First-principles data

According to RPBE on PBEsol geometries, S in an interstitial site at the mixed dislocation with b = (1/2)⟨111⟩ and a 71° angle between line and Burgers vector in cubic W [Im-3m] (Burgers vector 1/2⟨111⟩, line along ⟨111⟩, glide plane (110), one defect per 8.2 Å of line) (remark: the same calculation in r2SCAN missed its lab check) has a defect–dislocation binding energy, positive for attraction of 5.88 eV.
According to CCSD(T)//PBE0-D3(BJ), the gas-phase reaction cyclo[C(C(CH2)(CH3))CHCHC(CH3)CHCH] → cyclo[C(C(CH2)2)CHCHC(CH3)CHCH] + H (remark: the program warned about an electronic state) has an enthalpy of reaction at 298 K of 375.4 kJ mol⁻¹.
According to r2SCAN+rVV10, Al0.67Sc0.33N in the NaCl (B1) structure with 18.8% germanium on the metal sites and compensating metal vacancies on 6.25% of them (stress-free, one quasi-random Al20Sc16Ge9N48 cell) (remark: this method missed its lab check) has an energy relative to the wurtzite phase of 125.7 meV per formula unit.
According to r2SCAN, the O_i–H_i complex in bixbyite In2O3 [Ia-3] (charge -1, C3 symmetry, local vibrational mode: the 2nd highest of 5, a bend or wag of H across its bond to O, 2-fold degenerate) has a ν_harm of 883 1/cm, a harmonic mode frequency computed with fewer finite displacements for comparison across exchange-correlation functionals of 890 1/cm and an ω_harm (¹⁶O→¹⁸O at defect O) of 882 1/cm.
At the HSE06 level, a Si dangling bond (three O back bonds) near the SiO2/Si(001) interface (model 4) (3.8 Å into the amorphous SiO2 from interface 1) (remark: one site in one model; one charge is only metastable; this method missed its lab check) shows an Et − Ev (0/-1), a-SiO2 of 5.58 eV and an Ec − E(0/-1), amorphous SiO2 of 1.90 eV.
At the r2SCAN level, Ir_In in zinc-blende InP [F-43m] (net spin 2 μB at charge 0 and 3 μB at charge -1) (remark: the spin is unsure; from an extrapolated curve; such barriers missed their lab check, and real ones can be far lower) shows a hole capture barrier Eb (classical, CCD, initial charge state q = -1) of 1.26 eV.
At the ωB97M-V//ωB97X-D3(BJ) level, gaseous C2F5Br (name: bromopentafluoroethane) (remark: not checked against measurements) shows an adiabatic EA of 1.01 eV.
According to r2SCAN, an O atom (bonded to 2 In and 2 Zn; 3.77 Å from the defect) at an O vacancy holding two H (charge +2; as one H on metal and a hydroxyl; the missing O was bonded to 2 In, 1 Ga and 1 Zn; nearest metals Ga at 1.8 Å, In at 2.2 Å, Zn at 2.5 Å, In at 2.5 Å and In at 3.6 Å) in non-crystalline In–Ga–Zn oxide with [In]:[Ga]:[Zn] = 2:3:1 (remark: such values missed their lab check; a learned potential made the glass) has a C_Q (e²qQ/h) of ¹⁷O of -1.43 MHz and an electric-field-gradient (EFG) asymmetry η of 0.49.
According to r2SCAN+rVV10, atomic F adsorbed on hydroxylated wurtzite ZnO(0001), with 5.6 bridging OH per nm² (coverage 0.92 per nm²) (remark: a self-trapped state could be lower; the gap nearly closes, so it's sensitive to the cell and method; the slab has an unscreened polarization field) has a nonlocal vdW term of the adsorption energy of -0.08 eV, a ΔZPE_ads of 0.04 eV and a highest harmonic ν̃ of the adsorbate of 296 1/cm.
According to r2SCAN+rVV10//rev-vdW-DF2, the reaction SiH4* + Cl* → SiH3* + HCl* on Sc/Si-terminated ScSi(010) (axes c < a < b) (remark: the same calculation in rev-vdW-DF2 missed its lab check; the program warned about an electronic state; freeing the products takes more than this barrier; probably too high; no saddle, and the path may rise further; a reactant or product has no intact minimum) has a peak energy of the proposed reaction pathway with respect to the separately adsorbed reactants of 2.59 eV.
At the r2SCAN level, a freestanding [100]-oriented nanowire, 0.83 nm in diameter, of cubic Rh [Fm-3m] (15 atoms per repeat) shows a fraction of bulk bonds broken in the ideal cut (bond cutoff 3.23 Å) of 32 % and an undercoordinated atom fraction (as cut, before relaxation) of 80 %.
At the harmonic transition-state theory on r2SCAN+rVV10//rev-vdW-DF2 level, the reaction Mo(NH)* → MoN* + H* on Mo/N-terminated β-Mo2N(001) (remark: the same calculation in rev-vdW-DF2 missed its lab check on barriers; the program warned about an electronic state) shows a 200 °C forward rate constant, log10(k/s⁻¹) of 3.5, a 300 °C forward rate constant, log10(k/s⁻¹) of 5.1 and a 400 °C forward rate constant, log10(k/s⁻¹) of 6.3.